PbCa2F6(10-10) (P-3m1), film thickness 13.7 Å by PBE0@PBE -> ionization potential (IP) 7.98 eV
Sb2STe2 (R3m) by PBE+D3(BJ) -> atomic volume 28.4 Å³ per atom
Ti3Se4 (P6_3/m), P_Se defect (4-fold site), substitution level 1/16 by PBEsol -> D(E) averaged from about 0.4 eV below to about 0.4 eV above EF 0.554 states/eV per atom
Be2IBr3 (Cm) by PBE+D3(BJ) -> average ε∞ 3.266, isotropically averaged refractive index n(λ → ∞) 1.807